Computed values

Within GGA-PBEsol, a sheet of Al4TeSe2S (+1% uniaxial strain in its plane, at right angles to a shortest lattice vector) (remark: doubtful) is found to have an ionization potential of 5.31 eV.

A nanosheet of SnBiSbS4 was studied in GGA-PBE (remark: doubtful), where its ionization potential equals 5.96 eV.

Within PBE0@PBE, a nanosheet of In2SeS (uniaxial strain ε_yy = +2%, y in-plane and ⊥ shortest lattice vector) is found to have an ionization potential of 6.95 eV.

A nanosheet of Ge2PtS3Se3 was studied in GGA-PBE (remark: doubtful), where its ionization potential equals 5.51 eV.